Simulation summary

the reaction RuCl* + H* → Ru* + HCl* on Al/Ru-terminated RuAl(110)
functional: harmonic transition-state theory on RPBE//rev-vdW-DF2
remark: the path's real top is probably higher; probably too high; only an estimate, as no saddle converged
log10 of the forward rate constant in s⁻¹ at 200 °C, per site at unit coverages: -10.4
log10 of the forward rate constant in s⁻¹ at 300 °C, per site at unit coverages: -6.0
log10 of the forward rate constant in s⁻¹ at 400 °C, per site at unit coverages: -2.9
base-10 logarithm of the per-site reverse rate constant in s⁻¹ at 300 °C and unit coverages: 11.0

reaction Zr(CH2)(CH3)Cp2* → Zr(CH3)Cp2* + CH2* on Si-terminated ZrSi2(021) (axes c < a < b)
functional: harmonic transition-state theory on rev-vdW-DF2
remark: this method missed its lab check on barriers
lg(k_fwd/s⁻¹) at 200 °C: 6.8
lg(k_fwd/s⁻¹) at 300 °C: 7.6
lg(k_fwd/s⁻¹) at 400 °C: 8.2
base-10 logarithm of the per-site reverse rate constant in s⁻¹ at 300 °C and unit coverages: 8.4

reaction CO* → C* + O* on Si-terminated Mo3Si(110) precovered with 3.0 CO per nm², lateral cell area: 1.35 nm²
functional: harmonic transition-state theory on optB88-vdW//rev-vdW-DF2
remark: the same calculation in rev-vdW-DF2 missed its lab check on clean surfaces' barriers
lg(k_fwd/s⁻¹) at 200 °C: -7.5
lg(k_fwd/s⁻¹) at 300 °C: -4.1
lg(k_fwd/s⁻¹) at 400 °C: -1.7
base-10 logarithm of the per-site reverse rate constant in s⁻¹ at 300 °C and unit coverages: 1.2

reaction Al(C2H5)(hfac)* → Al(C2H5)* + hfac* on Al/Cu-terminated η2-CuAl(001) (axes b < c < a), hfac: hexafluoroacetylacetonate
functional: harmonic transition-state theory on r2SCAN+rVV10//rev-vdW-DF2
remark: the same calculation in rev-vdW-DF2 missed its lab check on barriers; only an estimate, as no saddle converged; further bonds break past the saddle
lg(k_fwd/s⁻¹) at 200 °C: -7.5
lg(k_fwd/s⁻¹) at 300 °C: -3.8
lg(k_fwd/s⁻¹) at 400 °C: -1.1
base-10 logarithm of the per-site reverse rate constant in s⁻¹ at 300 °C and unit coverages: 8.7

surface reaction CH3C(O)2CHC(CH3)O_ads → CH3C(CH)O_ads + CH3C(O)O_ads over Pt(111)
functional: harmonic transition-state theory on optB88-vdW//rev-vdW-DF2
remark: the same calculation in rev-vdW-DF2 missed its lab check on barriers
lg(k_fwd/s⁻¹) at 200 °C: 11.9
lg(k_fwd/s⁻¹) at 300 °C: 12.1
lg(k_fwd/s⁻¹) at 400 °C: 12.2
base-10 logarithm of the per-site reverse rate constant in s⁻¹ at 300 °C and unit coverages: -2.6

the reaction SiCl3N(CH3)2* → SiCl2N(CH3)2* + Cl* on Si-terminated Mo5Si3(110)
functional: harmonic transition-state theory on r2SCAN+rVV10//rev-vdW-DF2
remark: the same calculation in rev-vdW-DF2 missed its lab check on barriers; the saddle is mainly another motion than the bond's breaking
lg(k_fwd/s⁻¹) at 200 °C: 6.3
lg(k_fwd/s⁻¹) at 300 °C: 7.2
lg(k_fwd/s⁻¹) at 400 °C: 7.9
base-10 logarithm of the per-site reverse rate constant in s⁻¹ at 300 °C and unit coverages: -5.0
log10 of the reactive uptake coefficient per gas-surface collision at T = 300 °C: -5.3

the reaction Ir(CH2CH)(C2H4)* → Ir(CH2CH)* + C2H4* on Ir(100)
functional: harmonic transition-state theory on r2SCAN+rVV10//rev-vdW-DF2
remark: the same calculation in rev-vdW-DF2 missed its lab check on barriers; the saddle is mainly another motion than the bond's breaking
lg(k_fwd/s⁻¹) at 200 °C: 6.1
lg(k_fwd/s⁻¹) at 300 °C: 7.1
lg(k_fwd/s⁻¹) at 400 °C: 7.8
base-10 logarithm of the per-site reverse rate constant in s⁻¹ at 300 °C and unit coverages: 9.5

SiH2Cl2* dissociation to SiH2Cl* + Cl* on the (10-12) face of Si-terminated TaSi2 carrying 7.9 CH3O per nm², lateral cell area: 1.53 nm²
functional: harmonic transition-state theory on optB88-vdW//rev-vdW-DF2
remark: the same calculation in rev-vdW-DF2 missed its lab check on clean surfaces' barriers; the surface itself rearranges; the layer rearranges into a lower form than its reference; an adsorbed state may be short-lived; it may split as it lands; the layer has a lower arrangement that the search missed; the saddle has no imaginary mode on a rigid slab; counts from the reactant's rearranged layer; the top may be too high, as its layer is in a higher form than the reactant's; the search may have missed a lower arrangement of the layer; may include a further rebuilding of the surface; a lower path, on which other bonds change too, may exist; the barrier may be too low, as DFT didn't follow the whole path
lg(k_fwd/s⁻¹) at 200 °C: 0.7
lg(k_fwd/s⁻¹) at 300 °C: 2.4
lg(k_fwd/s⁻¹) at 400 °C: 3.6

reaction Zr(CH3)2Cp2* → Zr(CH3)Cp2* + CH3* on Al-terminated D023-ZrAl3(110)
functional: harmonic transition-state theory on optB88-vdW//rev-vdW-DF2
remark: the same calculation in rev-vdW-DF2 missed its lab check on barriers; the barrier may be too low, as DFT didn't follow the whole path; the barrier may be far too high, as the path may not begin at the reactant's lowest pose
lg(k_fwd/s⁻¹) at 200 °C: 7.4
lg(k_fwd/s⁻¹) at 300 °C: 8.5
lg(k_fwd/s⁻¹) at 400 °C: 9.2
base-10 logarithm of the per-site reverse rate constant in s⁻¹ at 300 °C and unit coverages: 1.1
log10 of the reactive uptake coefficient per gas-surface collision at T = 300 °C: -3.0

reaction Co(acac)2* + H* → Co(acac)* + Hacac* on Co/Si-terminated CoSi2(110), Hacac: acetylacetone (enol), acac: acetylacetonate
functional: harmonic transition-state theory on optB88-vdW//rev-vdW-DF2
remark: the same calculation in rev-vdW-DF2 missed its lab check on barriers; a lower path, on which other bonds change too, may exist; only an estimate, as no saddle converged
log10 of the forward rate constant in s⁻¹ at 200 °C, per site at unit coverages: -9.0
log10 of the forward rate constant in s⁻¹ at 300 °C, per site at unit coverages: -5.1
log10 of the forward rate constant in s⁻¹ at 400 °C, per site at unit coverages: -2.3
base-10 logarithm of the per-site reverse rate constant in s⁻¹ at 300 °C and unit coverages: -11.8

reaction Mo(CH2CHCH2)Cp(CO)2* → Mo(CH2CHCH2)(CO)2* + (Cp)* on Mo(321) precovered with 10.8 O per nm², lateral cell area: 1.67 nm²
functional: harmonic transition-state theory on rev-vdW-DF2
remark: this method missed its lab check on clean surfaces' barriers; an adsorbed state may be short-lived; it may split as it lands; the barrier may be far too high, as the path may not begin at the reactant's lowest pose; the layer rearranges into a higher form than its reference, and a lower one may exist; the path may rise further; only an estimate, as no saddle converged; may be too fast, as any rise to the separated fragments isn't counted
lg(k_fwd/s⁻¹) at 200 °C: -0.9
lg(k_fwd/s⁻¹) at 300 °C: 0.7
lg(k_fwd/s⁻¹) at 400 °C: 1.9

reaction Rh(MeCp)(chd)* + O* → Rh(MeCp)* + cyclo[CH(O)CH2CH2CHCHCH]* on Rh(111) precovered with 7.6 O per nm², 1.57 nm² cell, chd: 1,3-cyclohexadiene
functional: harmonic transition-state theory on optB88-vdW//rev-vdW-DF2
remark: the same calculation in rev-vdW-DF2 missed its lab check on clean surfaces' barriers; includes a transfer of charge that depends on the cell, and is probably overstated; the layer has a lower arrangement that the search missed; the layer rearranges into a higher form than its reference, and a lower one may exist; the search may have missed a lower arrangement of the layer; the path may rise further; only an estimate, as no saddle converged; may be too fast, as any rise to the separated fragments isn't counted
log10 of the forward rate constant in s⁻¹ at 200 °C, per site at unit coverages: -1.3
log10 of the forward rate constant in s⁻¹ at 300 °C, per site at unit coverages: 1.1
log10 of the forward rate constant in s⁻¹ at 400 °C, per site at unit coverages: 2.8

reaction Al(C2H5)2(dmap)* → Al(C2H5)2* + dmap* on Al-terminated θ-CuAl2(001), dmap: 1-dimethylamino-2-propoxide
functional: harmonic transition-state theory on RPBE//rev-vdW-DF2
remark: no saddle, and the path may rise further
lg(k_fwd/s⁻¹) at 200 °C: 9.2
lg(k_fwd/s⁻¹) at 300 °C: 10.0
lg(k_fwd/s⁻¹) at 400 °C: 10.5
base-10 logarithm of the per-site reverse rate constant in s⁻¹ at 300 °C and unit coverages: 10.6
log10 of the reactive uptake coefficient per gas-surface collision at T = 300 °C: -8.3

elementary step HI* → H* + I* on the Al-terminated Al3Ta(110) surface bearing 6.5 pre-adsorbed I per nm², lateral cell area: 1.4 nm²
functional: harmonic transition-state theory on RPBE//rev-vdW-DF2
remark: the layer has a lower arrangement that the search missed
lg(k_fwd/s⁻¹) at 200 °C: -0.4
lg(k_fwd/s⁻¹) at 300 °C: 1.8
lg(k_fwd/s⁻¹) at 400 °C: 3.4
log10(sr) at 300 °C, with sr the reactive sticking coefficient without blocking by the layer: -13.5

reaction Ru(cymene)(tmm)* → Ru(cyclo[C(C(CH3)2)CHCHC(CH3)CHCH])(tmm)* + H* on Ru(0001) precovered with 3.8 NH per nm², 1.59 nm² cell, cymene: p-cymene, tmm: trimethylenemethane
functional: harmonic transition-state theory on optB88-vdW//rev-vdW-DF2
remark: the same calculation in rev-vdW-DF2 missed its lab check on clean surfaces' barriers; may be too fast, as any rise to the separated fragments isn't counted
lg(k_fwd/s⁻¹) at 200 °C: 9.3
lg(k_fwd/s⁻¹) at 300 °C: 10.0
lg(k_fwd/s⁻¹) at 400 °C: 10.5

conversion of adsorbed CH3C(CH2)O and adsorbed oxygen into adsorbed CH3C(CH)O and adsorbed OH on W(110)
functional: harmonic transition-state theory on r2SCAN+rVV10//rev-vdW-DF2
remark: the same calculation in rev-vdW-DF2 missed its lab check on barriers
log10 of the forward rate constant in s⁻¹ at 200 °C, per site at unit coverages: -0.9
log10 of the forward rate constant in s⁻¹ at 300 °C, per site at unit coverages: 1.5
log10 of the forward rate constant in s⁻¹ at 400 °C, per site at unit coverages: 3.2
base-10 logarithm of the per-site reverse rate constant in s⁻¹ at 300 °C and unit coverages: 7.0

reaction Ti(NH2)Cp2* + H* → Ti(NH2)(Cp)* + CpH* on N/Ti-terminated TiN(100)
functional: harmonic transition-state theory on optB88-vdW//rev-vdW-DF2
remark: the same calculation in rev-vdW-DF2 missed its lab check on barriers; the saddle is only one stage's, and another may be higher; the barrier may be far too high, as the path may not begin at the reactant's lowest pose; DFT didn't follow the whole path
log10 of the forward rate constant in s⁻¹ at 200 °C, per site at unit coverages: 0.3
log10 of the forward rate constant in s⁻¹ at 300 °C, per site at unit coverages: 2.4
log10 of the forward rate constant in s⁻¹ at 400 °C, per site at unit coverages: 3.9
base-10 logarithm of the per-site reverse rate constant in s⁻¹ at 300 °C and unit coverages: 5.0

reaction Ti(CH3NCH2)(N(CH3)2)3* → Ti(N(CH3)2)3* + CH3NCH2* on Si/Ti-terminated C54-TiSi2(131) (axes a < b < c)
functional: harmonic transition-state theory on rev-vdW-DF2
remark: this method missed its lab check on barriers
lg(k_fwd/s⁻¹) at 200 °C: 9.3
lg(k_fwd/s⁻¹) at 300 °C: 10.0
lg(k_fwd/s⁻¹) at 400 °C: 10.4
base-10 logarithm of the per-site reverse rate constant in s⁻¹ at 300 °C and unit coverages: -2.2

reaction NiCp2* → Ni(cyclo[CCHCHCHCH])(Cp)* + H* on Ni/Si-terminated NiSi(111) precovered with 7.8 Ni per nm², lateral cell area: 1.54 nm²
functional: harmonic transition-state theory on r2SCAN+rVV10//rev-vdW-DF2
remark: the same calculation in rev-vdW-DF2 missed its lab check on clean surfaces' barriers; an adsorbate's ring lies on the surface, and has nearly left its metal; the barrier may be far too high, as the path may not begin at the reactant's lowest pose; may be too fast, as any rise to the separated fragments isn't counted
lg(k_fwd/s⁻¹) at 200 °C: 0.1
lg(k_fwd/s⁻¹) at 300 °C: 2.5
lg(k_fwd/s⁻¹) at 400 °C: 4.2

reaction AlCpCl* → AlCl* + (Cp)* on Al-terminated Ni2Al3(10-11)
functional: harmonic transition-state theory on RPBE//rev-vdW-DF2
remark: the saddle has no imaginary mode on a rigid slab
lg(k_fwd/s⁻¹) at 200 °C: 9.5
lg(k_fwd/s⁻¹) at 300 °C: 10.3
lg(k_fwd/s⁻¹) at 400 °C: 10.9
base-10 logarithm of the per-site reverse rate constant in s⁻¹ at 300 °C and unit coverages: 2.2

reaction Ni(CH3C(CH2)CH3)Cl* → NiCl* + CH3C(CH2)CH3* on Al-terminated NiAl(100)
functional: harmonic transition-state theory on optB88-vdW//rev-vdW-DF2
remark: the same calculation in rev-vdW-DF2 missed its lab check on barriers; a bond is so stretched that an adsorbate may be little more than its pieces; the barrier may be too low, as DFT didn't follow the whole path
lg(k_fwd/s⁻¹) at 200 °C: 6.7
lg(k_fwd/s⁻¹) at 300 °C: 7.9
lg(k_fwd/s⁻¹) at 400 °C: 8.6

reaction SiF* → F* + Si* on Si-terminated tetragonal WSi2(112) precovered with 12.1 O per nm², lateral cell area: 1.24 nm²
functional: harmonic transition-state theory on rev-vdW-DF2
remark: this method missed its lab check on clean surfaces' barriers; the surface itself rearranges; the layer rearranges into a higher form than its reference, and a lower one may exist; an adsorbed state may be short-lived; may include a further rebuilding of the surface
lg(k_fwd/s⁻¹) at 200 °C: 7.2
lg(k_fwd/s⁻¹) at 300 °C: 8.1
lg(k_fwd/s⁻¹) at 400 °C: 8.8

the reaction cyclo[CH(SiI3)CHCHCHCH]* → cyclo[CH(SiI2)CHCHCHCH]* + I* on Mo/Si-terminated tetragonal MoSi2(110)
functional: harmonic transition-state theory on optB88-vdW//rev-vdW-DF2
remark: the same calculation in rev-vdW-DF2 missed its lab check on barriers; an earlier saddle may be higher
lg(k_fwd/s⁻¹) at 200 °C: 9.0
lg(k_fwd/s⁻¹) at 300 °C: 9.4
lg(k_fwd/s⁻¹) at 400 °C: 9.8
base-10 logarithm of the per-site reverse rate constant in s⁻¹ at 300 °C and unit coverages: -0.9
log10 of the reactive uptake coefficient per gas-surface collision at T = 300 °C: 0.0

dissociation of adsorbed NiCl into adsorbed Ni and Cl on Si-terminated NiSi2(111) precovered with 15.6 Ni per nm², lateral cell area: 1.15 nm²
functional: harmonic transition-state theory on rev-vdW-DF2
remark: this method missed its lab check on clean surfaces' barriers; the saddle has no imaginary mode on a rigid slab
lg(k_fwd/s⁻¹) at 200 °C: 4.7
lg(k_fwd/s⁻¹) at 300 °C: 6.1
lg(k_fwd/s⁻¹) at 400 °C: 7.1
base-10 logarithm of the per-site reverse rate constant in s⁻¹ at 300 °C and unit coverages: 11.6